When the initial uptake of HfCl4 after the inhibitor bis(dimethylamino)dimethylsilane (100 Pa; a layer with a one-molecule gap in each cell wherever it stays) on W(110) (clean) vs. a-SiO2 (4.1 OH nm⁻²) (precursor at 10 Pa) is calculated with transition-state theory on r²SCAN+rVV10 (no better than guessing on published processes) (remark: this method missed its lab check on sticking probabilities; first steps on ideal surfaces, not a film's selectivity; one patch of a glass that a learned potential made; the slab has a lower form; this approach missed its lab check on selectivity; uptake on SiO2 may be too high; uptake on W(110) may be too high), the log10 of the relative uptake rate on W(110) versus SiO2 at 150 °C is 0.1, the log10 of the relative uptake rate on W(110) versus SiO2 at 250 °C is 0.5 and the log10 of the relative uptake rate on W(110) versus SiO2 at 350 °C is 1.1.